Computed values

A V_Sn⁰ center in orthorhombic K2CdSn (space group Cmcm) (32-atom cell) was studied in GGA-PBEsol (remark: doubtful: the moment doesn't fit the electron count, so bands are partly filled on this k-mesh), where its total magnetic moment per cell equals 0.745 μB and its largest atomic spin magnetic moment equals 0.025 μB.
A Mg_Li center in monoclinic LiInP2O7 (space group P2_1) (1 in 6) was studied in r2SCAN meta-GGA (remark: doubtful: the cell isn't fully relaxed), where its total magnetic moment per cell equals 1 μB and its largest atomic spin magnetic moment equals 0.291 μB.
Within r2SCAN+rVV10, a Pb_Na center (site 2 of 2) in orthorhombic Na3LiI4 (space group Cmmm) (1 in 12) is found to have a total magnetic moment per cell of 1 μB and a largest atomic spin magnetic moment of 0.456 μB.
A P_O center (next to 2 Bi) in rhombohedral Bi6MoO12 (space group R-3) (1 in 24) was studied in r2SCAN+rVV10, where its total magnetic moment per cell equals 1 μB and its largest atomic spin magnetic moment equals 0.490 μB.
Within r2SCAN+D3(BJ)-ATM, Nb substituting for Si (site 2 of 3) in 6H-SiC (space group P63mc) (1 in 24) is found to have a total magnetic moment per cell of 0.938 μB and a largest atomic spin magnetic moment of 0.412 μB.
Within r2SCAN+D3(BJ), K substituting for Sr in SrCa2WN4 (space group Pmn21) (1 in 4) is found to have a total magnetic moment per cell of 1 μB and a largest atomic spin magnetic moment of 0.171 μB.
A Br_Te center in B3 MgTe (1 in 27) was studied in r2SCAN+D3(BJ)-ATM (remark: doubtful), where its total magnetic moment per cell equals 0.000 μB and its largest atomic spin magnetic moment equals 0.000 μB.
An Ag_Al center in chalcopyrite CuAlSe2 (1 in 8) was studied in r2SCAN+D3(BJ)-ATM (remark: doubtful), where its total magnetic moment per cell equals 0.285 μB and its largest atomic spin magnetic moment equals 0.018 μB.
Within HSE06 hybrid DFT, an Al_Mn center in rhombohedral Ge2MnSe4 (space group R-3m) (1 in 4) is found to have a total magnetic moment per cell of 10.72 μB and a largest atomic spin magnetic moment of 4.163 μB.
N substituting for O (3-fold site) in Na2BiSbO4 (space group C2) (1 in 16) was studied in r2SCAN meta-GGA, where its total magnetic moment per cell equals 1 μB and its largest atomic spin magnetic moment equals 0.313 μB.
Within HSE06+D3(BJ), a V_Se⁰ center (site 1 of 5) in monoclinic HfZr4Se10 (space group C2/m) (30-atom cell) (remark: doubtful) is found to have a total magnetic moment per cell of 0.500 μB and a largest atomic spin magnetic moment of 0.059 μB.
Within HSE06 hybrid DFT, a Fe_Ta⁰ center in trigonal Ba3FeTa2O9 (space group P-3m1) (30-atom cell) is found to have a total magnetic moment per cell of 15 μB and a largest atomic spin magnetic moment of 4.182 μB.
A Ti_La center in pyrochlore-type La2Zr2O7 (1 in 8) was studied in mBEEF, where its total magnetic moment per cell equals 1.001 μB and its largest atomic spin magnetic moment equals 0.871 μB.
Within AK13, an O_F center (site 1 of 2) in post-perovskite NaCoF3 (1 in 18) is found to have a total magnetic moment per cell of 19 μB and a largest atomic spin magnetic moment of 2.921 μB.
Within DD-PBE0, As substituting for Te in Pb2CdSeTe2 (space group P-3m1) (1 in 8) (remark: doubtful) is found to have a total magnetic moment per cell of 0.500 μB and a largest atomic spin magnetic moment of 0.057 μB.
Sn substituting for Al in a sheet of AlCl3 (1 in 8) was studied in DFT-LDA, where its total magnetic moment per cell equals 1 μB and its largest atomic spin magnetic moment equals 0.383 μB.
Re substituting for Si in Zn2SiO4 (space group I-42d) (1 in 4) was studied in GGA-PBEsol (remark: doubtful: the moment doesn't fit the electron count, so bands are partly filled on this k-mesh), where its total magnetic moment per cell equals 1.518 μB and its largest atomic spin magnetic moment equals 0.690 μB.
Within GGA-PBEsol, Se substituting for Cl (site 1 of 2) in Li6NCl3 (space group P-3m1) (1 in 12) (remark: doubtful: the moment doesn't fit the electron count, so bands are partly filled on this k-mesh) is found to have a total magnetic moment per cell of 0.556 μB and a largest atomic spin magnetic moment of 0.105 μB.
A Cd_Ga⁰ center in trigonal CdGa2SiO6 (space group P-3m1) (40-atom cell) was studied in GGA-PBEsol (remark: doubtful), where its total magnetic moment per cell equals 0.375 μB and its largest atomic spin magnetic moment equals 0.186 μB.
Within BEEF-vdW, a neutral F vacancy (site 2 of 3) in CrGe2F6 (space group P-1) (36-atom cell) is found to have a total magnetic moment per cell of 15 μB and a largest atomic spin magnetic moment of 3.725 μB.
Within BLYP, a Bi_Te center in tetragonal AgHg2InTe4 (space group I-42m) (1 in 16) (remark: doubtful) is found to have a total magnetic moment per cell of 0.003 μB and a largest atomic spin magnetic moment of 0.000 μB.
Within WC, vanadium substituting for Mo in Chevrel-phase Mo3S4 (1 in 12) is found to have a total magnetic moment per cell of 1.037 μB and a largest atomic spin magnetic moment of 0.629 μB.
Within r2SCAN meta-GGA, Cl substituting for Se (site 2 of 3) in Cd7Se6Te (space group I-4m2) (1 in 12) (remark: doubtful) is found to have a total magnetic moment per cell of 0.366 μB and a largest atomic spin magnetic moment of 0.018 μB.
A Mn_Sn center in ilmenite ZnSnO3 (1 in 8) was studied in GGA-PBEsol, where its total magnetic moment per cell equals 3 μB and its largest atomic spin magnetic moment equals 2.502 μB.